First-principles data

| Compound | Method | Activation barrier for dissociation of O2 [eV] | Energy of dissociative adsorption of O2 [eV] | Surface work function (WF) before interaction with the incident O2 [eV] |
|---|---|---|---|---|
| O2/Nb(110) with 3/8 ML coadsorbed oxygen (distant from the pair) | r2SCAN (VASP) | 0.00 | -9.85 | 4.48 |
| O2 on +2%-strained Pt(111) at an oxygen coverage of 3/8 ML (oxygen located away from the pair) | BEEF-vdW (Quantum ESPRESSO, free layers: 2, k points: 12, layers: 4) | 0.39 | -0.77 | 6.17 |